A neutral F vacancy in LiSrZnF6 (P312) (27-atom cell, from the pure elements) was studied in PET-MAD-S 1.6 (machine-learned potential), where its energy of formation equals 0.6 eV.
Within DFT (r2SCAN), a neutral Cu interstitial in KCaCl3 (Cmcm) (30-atom cell, from the pure elements) (remark: doubtful) is found to have an energy of formation of 4.1 eV.
The neutral lanthanum vacancy in Ca₂La₄As₃N₂ (I4/mmm) (33 atoms per supercell, pure elements as reference) was studied in DFT-LDA (remark: doubtful: it includes the strain energy of another functional's geometry), where its energy of formation equals 2.6 eV.
A neutral Cr-on-Sn antisite in CrSnO4 (I-4m2) (30-atom cell, from the pure elements) was studied in hybrid DFT (HSE06) (remark: doubtful: it includes the strain energy of another functional's geometry), where its energy of formation equals -0.1 eV.
Within r2SCAN+SOC, a neutral lanthanum antisite on the titanium site in LaTi₂Rh₂ (I4/mmm) (25 atoms per supercell, pure elements as reference) (remark: doubtful: it includes the strain energy of another functional's geometry) is found to have an energy of formation of 1.4 eV.
A neutral Li vacancy (site 1 of 2) in Cs2Li3GaO4 (Ibam) (40-atom cell, from the pure elements) was studied in DFT (PBEsol), where its energy of formation equals 4.0 eV.
A neutral barium antisite on the titanium site in Ba₂ZrTiO₆ (Fm3̄m) (40 atoms per supercell, pure elements as reference) was studied in DFT (PBEsol), where its energy of formation equals 9.8 eV.
Within optPBE-vdW, the neutral selenium vacancy (site 4 of 6) in HfPt₃S₂Se₆ (Cm) (24 atoms per supercell, pure elements as reference) (remark: doubtful: it includes the strain energy of another functional's geometry) is found to have an energy of formation of 1.6 eV.
A neutral In-on-Co antisite in Sc3CoIn2 (P4/mmm) (24-atom cell, from the pure elements) was studied in PET-OMat-S (machine-learned potential), where its energy of formation equals 0.7 eV.
The neutral sulfur vacancy (site 2 of 2) in Pb₈S₄Se₃Te (P1̄) (32 atoms per supercell, pure elements as reference) was studied in DFT (PBEsol), where its energy of formation equals 2.1 eV.
Within DFT (PBEsol), the neutral barium vacancy in Ba₂Mg₃AlGe₄ (P4̄m2) (30 atoms per supercell, pure elements as reference) is found to have an energy of formation of 2.7 eV.
Within hybrid DFT (HSE06), the neutral yttrium vacancy (12-fold site) in Y₃Ru₃Ga₈ (C2/m) (28 atoms per supercell, pure elements as reference) (remark: doubtful: it includes the strain energy of another functional's geometry) is found to have an energy of formation of 4.6 eV.
A neutral Cu vacancy (next to 9 Cu and 3 Rh) in Rh2Cu5 (P-1) (28-atom cell, Cu-rich) was studied in hybrid DFT (HSE06) (remark: doubtful: it includes the strain energy of another functional's geometry), where its energy of formation equals 1.3 eV.
A neutral native zinc interstitial in Mg₃ZnO₄ (C2/m) (32 atoms per supercell, pure elements as reference) was studied in hybrid DFT (HSE06) (remark: doubtful: it includes the strain energy of another functional's geometry), where its energy of formation equals 6.2 eV.
The neutral barium vacancy (next to 3 Pd) in Ba₈Pd₃Cu (R3̄m) (24 atoms per supercell, pure elements as reference) was studied in DFT (PBEsol), where its energy of formation equals 2.1 eV.
Neutral interstitial copper in InGa₅As₅Sb (Pm) (24 atoms per supercell, pure elements as reference) was studied in PBEsol+D3 (remark: doubtful: it includes the strain energy of another functional's geometry), where its energy of formation equals 1.5 eV.
Within DFT (r2SCAN), a neutral native sulfur interstitial in Cu₂CdSnS₃Se (Cm) (32 atoms per supercell, pure elements as reference) is found to have an energy of formation of 1.8 eV.
Within hybrid DFT (HSE06), the neutral nitrogen vacancy in SnN₂ (Pa3̄) (24-atom simulation cell, Sn-rich chemical potentials) (remark: doubtful: it includes the strain energy of another functional's geometry) is found to have an energy of formation of 2.0 eV.
The neutral aluminum vacancy (next to 3 As and 1 Sb) in InAl₃As₃Sb (P1) (32 atoms per supercell, pure elements as reference) was studied in DFT-LDA (remark: doubtful: it includes the strain energy of another functional's geometry), where its energy of formation equals 3.6 eV.
The neutral selenium vacancy (site 1 of 4) in Ta₂MoSe₄Te₂ (P3m1) (36 atoms per supercell, pure elements as reference) was studied in r2SCAN+rVV10 (remark: doubtful: the cells may differ in a second way, such as a distortion that only some of them made, so their differences needn't come from the stated change), where its energy of formation equals 2.5 eV.
The neutral niobium vacancy in half-Heusler NbCoGe (48 atoms per supercell, pure elements as reference) was studied in r2SCAN+rVV10, where its energy of formation equals 4.8 eV.
Within PET-OMat-S (machine-learned potential), the neutral tantalum vacancy (site 1 of 2) in HfTa₂VC₃ (R3m) (28 atoms per supercell, pure elements as reference) is found to have an energy of formation of 4.6 eV.
A neutral Ag vacancy in LiSr2AgO4 (P4/mmm) (32-atom cell, from the pure elements) was studied in hybrid DFT (HSE06) (remark: doubtful: it includes the strain energy of another functional's geometry), where its energy of formation equals 3.8 eV.
Within DFT (PBEsol), neutral interstitial oxygen in KMo₆S₈ (R3̄) (30 atoms per supercell, pure elements as reference) is found to have an energy of formation of -0.5 eV.
Within MACE-MPA-0 (machine-learned potential), neutral interstitial oxygen in CaPtZnAl₂ (I4mm) (25 atoms per supercell, pure elements as reference) is found to have an energy of formation of -3.6 eV.
Within r2SCAN+rVV10, a neutral iodine antisite on the tellurium site (next to 1 Cr and 2 Te) in CrTe₂I (C2/m) (24 atoms per supercell, pure elements as reference) (remark: doubtful: it includes the strain energy of another functional's geometry) is found to have an energy of formation of 0.3 eV.
The neutral tantalum vacancy in TaMoS₄ (P1) (36 atoms per supercell, pure elements as reference) was studied in optB88-vdW (remark: doubtful: it includes the strain energy of another functional's geometry), where its energy of formation equals 6.8 eV.
A neutral lanthanum antisite on the barium site (site 2 of 2) in Ba₃LaSn₂O₉ (P3̄m1) (30 atoms per supercell, pure elements as reference) was studied in DFT (r2SCAN), where its energy of formation equals -2.5 eV.
A neutral Zr-on-Mg antisite in Mg4Zr5 (I4/mmm) (27-atom cell, Zr-rich) was studied in PET-OMat-S (machine-learned potential), where its energy of formation equals 0.1 eV.
The neutral nitrogen vacancy (next to 5 Ti and 1 V) in ZrTi₆VN₄ (Amm2) (24 atoms per supercell, pure elements as reference) was studied in MS2 (remark: doubtful: it includes the strain energy of another functional's geometry), where its energy of formation equals 4.3 eV.
The neutral selenium vacancy in SrCaSSe (R3m) (28 atoms per supercell, pure elements as reference) was studied in MACE-MPA-0 (machine-learned potential), where its energy of formation equals 4.6 eV.
Within DFT (r2SCAN), the neutral lanthanum vacancy in SrMgLaIn (F4̄3m) (32 atoms per supercell, pure elements as reference) (remark: doubtful) is found to have an energy of formation of 1.5 eV.